With GFN1-xTB (tight binding), we obtain for rock-salt gallium nitride in Fm-3m an energy relative to the wurtzite structure of 381.6 meV/atom.
With HSE06+D3(BJ), we obtain for trigonal BeS (beryllium sulfide) in P-3m1 (remark: doubtful: it includes the strain energy of another functional's geometry) an energy relative to the wurtzite structure of 138.0 meV/atom.